Li3Mn2USe6 [#12] by r2SCAN shifted to the HSE06 gap -> refractive index at 589 nm for light polarized along a 2.35, b-axis refractive index at 589 nm 2.41, RI (λ = 589 nm, ⊥ ab plane) 2.47
Sc3PdAl3Ge2 [#189] by r2SCAN -> DOS at E_F 0.42 per eV per atom
MnPtZn4 [#65] by r2SCAN -> average QTAIM atomic volume of Mn 11.2 Å^3, average QTAIM atomic volume of Pt 20.8 Å^3, average QTAIM atomic volume of Zn 13.3 Å^3
Nb4InB2S [#187] by r2SCAN -> V/N 15.4 Å3/atom
LaCuZr2N4 [#63] by r2SCAN shifted to the HSE06 gap -> refractive index at 589 nm for light polarized along a 3.32, b-axis refractive index at 589 nm 3.03, refractive index n_c at 589 nm 3.19
RuIrF6 [P312] by r2SCAN -> band-gap shift per unit pressure 2.2 meV/GPa, calculated slope of E_g versus the natural logarithm of volume -0.24 eV, calculated derivative of the smallest direct gap with respect to ln V 0.66 eV, d ln M/d ln V 0.35, hydrostatic bulk modulus 113 GPa
DyH2I [#166] by r2SCAN+rVV10 (remark: 4f levels left out) -> formation energy relative to the convex hull 2 meV atom⁻¹, mass per unit volume 6.91 g/cm³, formation enthalpy with spin-orbit coupling -1.064 eV atom⁻¹
Rh2PdZn3 [#65] by r2SCAN -> elastic stiffness constant C11 300 GPa, elastic stiffness constant C12 99.2 GPa, elastic stiffness constant C13 155 GPa, elastic stiffness constant C22 300 GPa, elastic stiffness constant C23 153 GPa, elastic stiffness constant C33 241 GPa
Ca6AsP2Br3 [#12] by HSE06 -> calculated E_gap 2.24 eV
Cu8GaGe2 [#71] by r2SCAN -> hyperbolic window width 0.00 eV, ⟨ε_2^inter⟩ (800–2500 nm) 45
rhabdophane-type yttrium(III) phosphate by r2SCAN -> formation energy relative to the convex hull 50 meV atom⁻¹, E_coh per atom 6.40 eV atom⁻¹, mass per unit volume 3.58 g/cm³ [experimental value: YPO4 (xenotime, I41/amd): density = 4.25 g/cm³]
Tc3Se4Cl [#2] by r2SCAN+rVV10 shifted to the HSE06 gap -> long-wavelength limit of the optical refractive index n_∞ 3.71, high-frequency relative permittivity 13.8, refractive index at 589 nm 4.15, long-wavelength refractive-index anisotropy 0.363, Δn(589 nm) 0.552, E_onset (direct absorption, α = 1/μm) 1.16 eV
NaPbYCl6 [P-31c] by r2SCAN shifted to the HSE06 gap+SOC -> long-wavelength limit of the optical refractive index n_∞ 1.85, high-frequency relative permittivity 3.41, refractive index at 589 nm 1.90, long-wavelength refractive-index anisotropy 0.017, Δn(589 nm) 0.017, V_d 23
Ca3PuTi4O12 [#6] by r2SCAN+U -> unsigned on-site spin magnetic moment (Pu, w/ SOC) 4.24 Bohr magnetons, unsigned on-site spin magnetic moment (Ti, w/ SOC) 0.18 Bohr magnetons, total spin moment (SOC included) 3.85 μB per formula unit
Ba3ZnO [Pm-3m] by r2SCAN+rVV10 -> Ba 5p PDOS per atom integrated over occupied states 5.9, DOS-weighted average of E − E_F over occupied Ba 5p states -14.31 eV, Zn 3d PDOS per atom integrated over occupied states 10, DOS-weighted average of E − E_F over occupied Zn 3d states -6.87 eV, O 2p PDOS per atom integrated over occupied states 5.3, DOS-weighted average of E − E_F over occupied O 2p states -4.04 eV
Mg6In5 [#65] by r2SCAN -> reflectivity for light of wavelength 450 nm 80 %, reflectivity for light of wavelength 550 nm 80 %, reflectivity for light of wavelength 633 nm 78 %, reflectivity for light of wavelength 650 nm 77 %
ordered Cs0.5Rb0.5AlBr4 [#148] by r2SCAN+rVV10 -> V/N 36.0 Å3/atom
Ba3Co4Ge4 [I-43m] by r2SCAN -> m(Ge) -0.04 Bohr magnetons
LiCrV(P2O7)2 [P1] by r2SCAN+U shifted to the HSE06 gap -> long-wavelength limit of the optical refractive index n_∞ 1.77, high-frequency relative permittivity 3.13, refractive index at 589 nm 1.83, long-wavelength refractive-index anisotropy 0.101, Δn(589 nm) 0.123, E_onset (direct absorption, α = 1/μm) 2.66 eV
La2RhGe3 [#69] by r2SCAN -> DOS at E_F 0.27 per eV per atom
Ce3Al [#221] by r2SCAN -> absorption cross section per particle volume (C_abs/V) for a small sphere immersed in water, 400 to 700 nm 14 μm²/μm³, absorption cross section per particle volume (C_abs/V) for a small sphere immersed in water, 700 to 1350 nm 3.1 μm²/μm³
C5H10Cl3MoO2 [#2] by r2SCAN+rVV10 -> μ_0M_s 0.047 T
Ba2CuUS5 [#36] by r2SCAN+rVV10 -> largest sphere-integrated spin magnetisation 1.24 Bohr magnetons, relative energy of the lowest-lying non-altermagnetic spin structure (lowest altermagnet taken as zero) -3.0 meV per magnetic atom
K4AgBr5 [#79] by r2SCAN+rVV10 -> principal component of the electric field gradient at the potassium site -0.76 ×10²¹ V/m², EFG asymmetry parameter η at the K site 0.98, magnitude of the K quadrupole coupling constant 1.11 MHz, frequency of the uppermost K NQR line 0.640 MHz, principal component of the electric field gradient at the silver site 1.94 ×10²¹ V/m², EFG asymmetry parameter η at the Ag site 0.00
LuAlO3 [Imma] by r2SCAN shifted to the HSE06 gap -> E_onset (direct absorption, α = 1/μm) 6.83 eV, calculated absorption onset energy minus bandgap 0.54 eV, E_onset (direct absorption, α = 10/μm) 7.61 eV, direct absorption coefficient at 589 nm 0.00 per μm, photovoltaic efficiency limit of a 0.5 μm film from direct optical transitions 0.0 %
Fe5CoRh2 [#139] by r2SCAN -> Fe 3d PDOS per atom integrated over occupied states 6.6, DOS-weighted average of E − E_F over occupied Fe 3d states -3.28 eV, Co 3d PDOS per atom integrated over occupied states 7.8, DOS-weighted average of E − E_F over occupied Co 3d states -2.87 eV, Rh 4d PDOS per atom integrated over occupied states 8.4, DOS-weighted average of E − E_F over occupied Rh 4d states -3.21 eV
SnTaV3O12 [R3c] by r2SCAN -> average QTAIM atomic volume of Sn 9.6 Å^3, average QTAIM atomic volume of Ta 9.1 Å^3, average QTAIM atomic volume of V 7.7 Å^3, average QTAIM atomic volume of O 17.5 Å^3
Li8Bi2Po [#71] by r2SCAN -> formation energy relative to the convex hull 17 meV atom⁻¹, E_coh per atom 2.48 eV atom⁻¹, mass per unit volume 4.98 g/cm³, formation enthalpy with spin-orbit coupling -0.677 eV atom⁻¹
K3Ti(O2)2F3 [Cmcm] by r2SCAN -> conduction-band effective mass along c 8.8 mₑ, conduction-band effective mass along a 9.4 mₑ, electron effective mass along b 22 mₑ
Sc2MgCu3 [#164] by r2SCAN -> reflectivity for light of wavelength 450 nm 36 %, reflectivity for light of wavelength 550 nm 44 %, reflectivity for light of wavelength 633 nm 59 %, reflectivity for light of wavelength 650 nm 60 %
PoO2 (polonium(IV) oxide) [#225] by r2SCAN -> CBM effective mass 0.32 mₑ
Eu3TaAs3O [#62] by r2SCAN+rVV10 -> reflectivity for light of wavelength 450 nm 31 %, reflectivity for light of wavelength 550 nm 30 %, reflectivity for light of wavelength 633 nm 29 %, reflectivity for light of wavelength 650 nm 29 %